Simulation summary

- monoclinic TiCr$_2$Se$_4$ (space group C2/m): r2SCAN ΔE$_f$ -1.0 eV per atom
- La3Zn3Ga2 (space group Cmcm): r2SCAN ΔE$_f$ -0.5 eV per atom
- tetragonal AgPt$_2$Mg (space group P4/mmm): r2SCAN ΔE$_f$ -0.5 eV per atom
- MgFeRh4Zn2 (space group P4/mmm): r2SCAN ΔE$_f$ -0.4 eV per atom
- monoclinic C$_{19}$H$_{19}$FeN (space group P2$_1$): r2SCAN+rVV10 ΔE$_f$ 0.0 eV per atom
- trigonal CdBi$_4$Se$_7$ (space group P$\bar{3}$m1): r2SCAN+rVV10 ΔE$_f$ -0.5 eV per atom
- monoclinic Pu$_2$TlK$_3$Se$_6$ (space group C2/m): r2SCAN+rVV10 ΔE$_f$ -1.5 eV per atom
- tetragonal YLa$_2$As$_2$ (space group P4/mbm): r2SCAN+rVV10 ΔE$_f$ -1.4 eV per atom
- monoclinic Ti$_3$Sc$_2$Ge$_4$ (space group P2$_1$/c): r2SCAN ΔE$_f$ -0.9 eV per atom
- orthorhombic GaCoGe$_2$ (space group Cmcm): r2SCAN ΔE$_f$ 0.1 eV per atom
- Ti2MnNiPt2Ga2 (space group P-4m2): r2SCAN ΔE$_f$ -0.7 eV per atom
- cubic CuPtPdMg (space group F$\bar{4}$3m): r2SCAN ΔE$_f$ -0.5 eV per atom
- monoclinic MnNiIO$_6$ (space group C2/c): r2SCAN+U ΔE$_f$ -1.0 eV per atom
- orthorhombic BiGaCa$_2$Sb (space group Pmmn): r2SCAN+rVV10 ΔE$_f$ -0.8 eV per atom
- tetragonal AgLi$_2$SbSe$_4$ (space group I$\bar{4}$): r2SCAN+rVV10 ΔE$_f$ -0.6 eV per atom
- orthorhombic Au$_6$Ag$_2$Sb (space group Cmmm): r2SCAN ΔE$_f$ 0.0 eV per atom